crystal & case & functional & remark & result \\
\hline
α-quartz SiO2(0001) with 9.7 geminal silanols per nm² & etch step (*O)SiF3 + HCl(g) → *OH + SiClF3(g) (HCl breaking the last Si-O back bond; once the site has reacted with 1 HF), 1.44 nm² cell & transition-state theory on ωB97M-V//r2SCAN+rVV10 & r2SCAN+rVV10 missed its lab check on barriers & log10 of the rate of crossing the barrier in s⁻¹ (from the gas at 1 Torr, per free site, 25 °C) -22.8; log10 of the rate of crossing the barrier in s⁻¹ (from the gas at 1 Torr, per free site, 250 °C) -12.1; log10 of the rate of crossing the barrier in s⁻¹ (from the gas at 1 Torr, per free site, 600 °C) -6.4; log10 of the rate constant of crossing the barrier in s⁻¹ (from the adsorbed state, 25 °C) -15.4; log10 of the rate constant of crossing the barrier in s⁻¹ (from the adsorbed state, 250 °C) -3.6 \\
H-covered Si(001)-2×1, strained by +3.0% in its plane & reaction Si2H6(g) + H* → SiH3* + SiH4(g) (exchange with a surface group; the molecule's Si atom gives one of its own H atoms to the leaving group, and takes the surface's) at a surface Si atom, 2.51 nm² cell & transition-state theory on RPBE//r2SCAN+rVV10 & not checked against measurements & log10 of the rate of crossing the barrier in s⁻¹ (from the gas at 1 Torr, per free site, 400 °C) -12.8; log10 of the rate of crossing the barrier in s⁻¹ (from the gas at 1 Torr, per free site, 600 °C) -9.2; log10 of the rate of crossing the barrier in s⁻¹ (from the gas at 1 Torr, per free site, 800 °C) -6.8; log10 of the rate of crossing the barrier in s⁻¹ (from the gas at 1 Torr, per free site, 1000 °C) -5.2 \\